DFT results

When Zn on Si's site next to interstitial Na in diamond cubic Si (space group Fd-3m) (charge 0, spin 1/2, about Cs symmetry, nucleus: Si with 3 Si at 2.33 to 2.40 Å, 1 Zn at 2.45 Å and 1 Na at 2.73 Å, 4.02 Å from the atom with the most spin, mean of 2 alike) is calculated with DFT-HSE06 (remark: probably depends on the cell's size; rough, as it's sensitive to the k-mesh; the isotropic part lacks core polarization), the isotropic hyperfine constant a(²⁹Si) is -6.52 MHz and the axial component b of the ²⁹Si hyperfine tensor (A∥ = a + 2b) is -4.08 MHz.
When B on C's site next to a vacancy of C in 3C-SiC (space group F-43m) (3C polytype, charge 0, spin 1/2, about Cs symmetry, nucleus: Si with 3 C at 1.86 to 1.91 Å, 3.19 Å from the atom with the most spin, mean of 2 alike) is calculated with DFT-HSE06 (remark: the isotropic part lacks core polarization), the isotropic hyperfine constant a(²⁹Si) is -112 MHz and the axial component b of the ²⁹Si hyperfine tensor (A∥ = a + 2b) is -16.1 MHz.